Calculated properties

Zn₃PtY₃Si₂(10-10) surface (space group P-62m, hexagonal), 5.9 Å slab by DFT (LDA) (remark: doubtful: it includes the strain energy of another functional's geometry) → E_surf 1.65 J/m2
AlTi₂N (space group P6₃/mmc, hexagonal) by DFT (PBEsol) → electronic DOS in a window of about ±0.4 eV centered on the Fermi energy 0.441 states/eV per atom
NbTaC₂ (space group P31m, trigonal), point defect Taᵢ⁰, 36-atom simulation cell, with respect to the elemental phases by PET-MAD-S 1.6 (machine-learned potential) → ΔEf 2.71 eV
Pb4SnS3Se2 (space group Cm), (010) surface, 6.3 Å film by hybrid DFT (HSE06) → calculated minimum direct band gap 1.193 eV